With PBE, we obtain for tetragonal SrHfO3 [I4/mcm] (-2.4% biaxial strain in the (001) plane) (remark: doubtful) a directionally averaged hole effective mass (harmonic mean) of 0.743 mₑ and an energy difference ΔE with respect to the unstrained lattice of 15.94 meV/atom.
With rVV10, we obtain for WMo3S8 [P-6m2, hexagonal] (ε_biax = -1.6% in the (0001) plane) a strain perpendicular to the (0001) plane of 0.744 %.
Calculations on Sn2GeSi5 [P3m1] with r²SCAN yield a unit-cell edge length a of 4.009 Å, a length of lattice vector c of 13.50 Å, a mass per unit volume of 3.980 g/cc and an average nearest-neighbour interatomic distance of 2.449 Å.
Calculations on Ga3AlAs4 [P3m1, trigonal] (ε_biax = +0.5% in the (0001) plane) with PBE0@PBE yield a computed E_gap of 1.99 eV. Experimentally, Ga0.75Al0.25As (alloy, F-43m) has a band gap of 1.81 eV (film, 300 K, direct, reflectivity).